{"compound": "Sn₂WZrSe₄S₄", "space_group": "P-1", "method": "BEEF-vdW", "volume per atom [A^3/atom]": 26}